Calculated properties

## the gas-phase protolysis SiH3N(CH3)2 + (CH3)2NNH2 → SiH3NHN(CH3)2 + HN(CH3)2
PBE0-D3(BJ)//ωB97X-D3(BJ) results
reaction enthalpy at 298 K: -1.2 kJ/mol

## protonolysis reaction HfCl2I2(g) + HI(g) → HfClI3(g) + HCl(g)
ωB97M-V//ωB97X-D3(BJ) results
remark: this method missed its lab check on transition metals' reaction enthalpies
reaction enthalpy at 298 K: 18.7 kJ/mol
Gibbs energy of reaction at 100 °C and 1 bar: 22.5 kJ/mol
Gibbs energy of reaction at 200 °C and 1 bar: 23.8 kJ/mol
Gibbs energy of reaction at 300 °C and 1 bar: 25.1 kJ/mol
Gibbs energy of reaction at 400 °C and 1 bar: 26.4 kJ/mol

## gas-phase protolysis Ru(EtCp)(dmpd) + HCOOH → Ru(HCOO)(dmpd) + EtCpH, EtCpH: 1-ethylcyclopentadiene, dmpd: 2,4-dimethylpentadienyl
PBE0-D3(BJ)//ωB97X-D3(BJ) results
remark: the same calculation in ωB97M-V missed its lab check on transition metals' reaction enthalpies
reaction enthalpy at 298 K: 155.6 kJ/mol

## the gas-phase protolysis SiCl(CH3)2(NH2) + NH3 → SiCl(CH3)(NH2)2 + CH4
r²SCAN-D4//ωB97X-D3(BJ) results
reaction enthalpy at 298 K: -65.9 kJ/mol